We ran TM on Au2Cs4AsP (space group Amm2, No. 38) and found that its calculated smallest direct gap is 0.847 eV. When InAgPdPt (space group Pmmm, No. 47) is calculated with PET-OMAD-S (machine-learned potential) (remark: without LO-TO splitting), the highest Γ-point phonon frequency is 191 cm^-1. When VBaI4 (space group P2/m, No. 10) is calculated with r2SCAN+rVV10 (remark: doubtful: it includes the strain energy of another functional's geometry), the heat of formation is -1.61 eV/atom. When ZnAuAg3 (space group P1) is calculated with AM05, the density of states N(E) averaged over approximately EF ± 0.4 eV is 0.259 states/eV per atom. We ran rev-vdW-DF2 on Ga2Hg2S3Se (space group R3m, No. 160) and found that its volume per atom is 26.2 Å³/atom. We ran hybrid DFT (HSE06) on CsPH (space group C2/m, No. 12) and found that its heat of formation is -0.35 eV/atom. We ran DFT (r2SCAN) on In2PtCo2Pd (space group P3m1, No. 156) (remark: doubtful: the cells may differ in a second way, such as a distortion that only some of them made, so their differences needn't come from the stated change) and found that its net magnetization is 0.61 Bohr magnetons per atom. We ran hybrid DFT (HSE06) on Zn6AgZr (space group P4/mmm, No. 123) and found that its density of states N(E) averaged over approximately EF ± 0.2 eV is 0.234 states/eV per atom. When Fe3Co3Pd2 (space group Fmmm) is calculated with hybrid DFT (HSE06), the calculated E_gap is 0.00 eV. We ran BEEF-vdW on ordered InP0.2As0.8 (space group I-4, No. 82) (pressurized to 3 GPa) and found that its volume per atom is 27.9 Å³/atom. We ran MACE-MPA-0 (machine-learned potential) on Ni5Rh3 (space group I-4m2, No. 119) and found that its volume per atom is 12.3 Å³/atom. We ran DFT-PBEsol on IrCo3Li4Te8 (space group R-3m, No. 166) and found that its calculated E_gap is 0.00 eV. When Al6Ga2Fe (space group P-62m, No. 189) is calculated with r2SCAN+SOC, the net magnetization is 0.05 Bohr magnetons per atom. When ZnPd2Ag (space group Fm-3m, No. 225) (initial space group I4/mmm) is calculated with hybrid DFT (HSE06), the K0 is 134 GPa. We ran DFT-PBEsol on LiO (space group Fm-3m, No. 225) and found that its density of states N(E) averaged over approximately EF ± 0.2 eV is 1.234 states/eV per atom, its average Fermi velocity is 2.533 10⁵ m/s and its energy per atom referenced to the P63/mmc structure is 509.2 meV/atom. When TaGaBa2O6 (space group Fm-3m, No. 225) is calculated with DFT-PBEsol (remark: without LO-TO splitting), the highest Γ-point phonon frequency is 789 cm^-1.